the gas-phase reaction WCl5 + cyclo[NHSiH2NHSiH2] → W(NHSiH2NHSiH2Cl)Cl4 (second reactant: a molecular model of a silazane ring of two Si; surface modeled: silicon nitride) was studied in ωB97X-D3(BJ), where its W–Cl bond distance (reacting bond, first reactant) equals 2.30 Å, its BO_Mayer(W–Cl) of the reacting bond in reactant 1 equals 1.10 and its W Hirshfeld charge (first reactant) equals 0.51 e. Within ωB97X-D3(BJ), the pre-reactive complex for gas-phase ligand exchange between WCl₆ and AlI₃ to form WCl₅I and AlClI₂ (singlet state) is found to have a distance between the W and Cl atoms whose bond is broken in the reaction of 2.48 Å, a Mayer bond order of the W–Cl bond broken in the reaction of 0.65, a distance between the Al and I atoms whose bond is broken in the reaction of 2.47 Å, a Mayer bond order of the Al–I bond broken in the reaction of 1.13, a W-I internuclear distance for the bond formed in going from reactants to products of 4.65 Å and a W-I MBO (bond formed on reaction) of 0.04. the gas-phase formation of W(HCOO)Cl₅ and HCl from WCl₆ and HCOOH by protonolysis was studied in ωB97X-D3(BJ), where its W–Cl bond distance (reacting bond, first reactant) equals 2.27 Å, its BO_Mayer(W–Cl) of the reacting bond in reactant 1 equals 1.17, its W Hirshfeld charge (first reactant) equals 0.57 e, its separation between the H and O atoms of the second reactant's reacting bond equals 0.97 Å and its Mayer bond order of the second reactant's reacting hydrogen–oxygen bond equals 0.95. Within ωB97X-D3(BJ), the first-order saddle point on the gas-phase protolysis pathway from WOCl₄ + N₂H₄ to WO(NH₂NH)Cl₃ + HCl (on the singlet surface) is found to have a length of the breaking W–Cl bond of 2.81 Å, a W-Cl Mayer bond order (breaking bond) of 0.36, a length of the breaking H–N bond of 1.42 Å, a H-N Mayer bond order (breaking bond) of 0.26, a d(W–N) of the forming bond of 2.09 Å and a forming-bond W-N Mayer BO of 1.35. Within ωB97X-D3(BJ), the gas-phase ligand-exchange TS for WO₂Cl₂ + Si₂H₆ → WH(O)₂Cl + SiH₃SiH₂Cl (on the singlet surface) is found to have a length of the breaking W–Cl bond of 2.48 Å, a W-Cl Mayer bond order (breaking bond) of 0.58, a length of the breaking Si–H bond of 1.71 Å, a Si-H Mayer bond order (breaking bond) of 0.42, a d(W–H) of the forming bond of 1.80 Å and a forming-bond W-H Mayer BO of 0.48. Within ωB97X-D3(BJ), the metathesis reaction WO₂Cl₂ + AlH₃ → WH(O)₂Cl + AlH₂Cl in the gas phase is found to have a W–Cl bond distance (reacting bond, first reactant) of 2.25 Å, a BO_Mayer(W–Cl) of the reacting bond in reactant 1 of 1.09, a W Hirshfeld charge (first reactant) of 0.78 e, a separation between the Al and H atoms of the second reactant's reacting bond of 1.59 Å, a Mayer bond order of the second reactant's reacting aluminum–hydrogen bond of 0.95 and a net atomic charge of Al in the second reactant from Hirshfeld analysis of 0.49 e. the pre-reaction complex for the gas-phase abstraction reaction WO₂Cl₂ + SiH₃ → WO₂Cl + SiH₃Cl (doublet spin state) was studied in ωB97X-D3(BJ), where its distance between the W and Cl atoms whose bond is broken in the reaction equals 2.31 Å, its Mayer bond order of the W–Cl bond broken in the reaction equals 0.96, its Si-Cl internuclear distance for the bond formed in going from reactants to products equals 3.05 Å and its Si-Cl MBO (bond formed on reaction) equals 0.11. Within ωB97X-V, the gas-phase ligand-exchange TS for WCl₆ + BH₃ → WHCl₅ + BH₂Cl (S = 0 pathway, step 1 of 2) is found to have a distance between the W and Cl atoms whose bond is broken in the reaction of 2.42 Å, a Mayer bond order of the W–Cl bond broken in the reaction of 0.77, a distance between the B and H atoms whose bond is broken in the reaction of 1.21 Å, a Mayer bond order of the B–H bond broken in the reaction of 0.86, a W-H internuclear distance for the bond formed in going from reactants to products of 2.89 Å and a W-H MBO (bond formed on reaction) of 0.11. the gas-phase ligand-exchange TS for WCl₅ + SiH(CH₃)₃ → WHCl₄ + SiCl(CH₃)₃ (on the doublet surface) was studied in ωB97X-D3(BJ), where its length of the breaking W–Cl bond equals 2.46 Å, its W-Cl Mayer bond order (breaking bond) equals 0.61, its length of the breaking Si–H bond equals 1.80 Å, its Si-H Mayer bond order (breaking bond) equals 0.27, its d(W–H) of the forming bond equals 1.74 Å and its forming-bond W-H Mayer BO equals 0.61. Within ωB97X-D3(BJ), the transition state of the gas-phase ligand exchange WCl6 + AlI3 → WCl5I + AlClI2 (singlet path) is found to have a length of the breaking W–Cl bond of 2.55 Å, a W-Cl Mayer bond order (breaking bond) of 0.58, a length of the breaking Al–I bond of 2.48 Å, an Al-I Mayer bond order (breaking bond) of 0.99, a d(W–I) of the forming bond of 3.73 Å and a forming-bond W-I Mayer BO of 0.29.